DFT results

2H-MoTe2 (P63/mmc) with Sn on 4.17% of the Mo sites (5.4×10²⁰ cm⁻³) (bulk layered crystal, periodic array of neutral dopants, at the undoped r2SCAN+rVV10 lattice, no spin-orbit coupling) was studied in r2SCAN on r2SCAN+rVV10 geometries (remark: not checked against measurements), where its shift on doping of the fourth-lowest level into which the conduction band edge splits (majority spin) equals 0.271 eV and its spectral weight of the fourth-lowest level into which the conduction band edge splits (majority spin) equals 18 %.